{"compound": "NaGaTe2", "space_group": "I4/mcm", "method": "r2SCAN+rVV10", "formation energy [eV per atom]": -0.71}
{"compound": "InGeTe3", "space_group": "P-31m", "method": "r2SCAN+rVV10", "formation energy [eV per atom]": -0.27}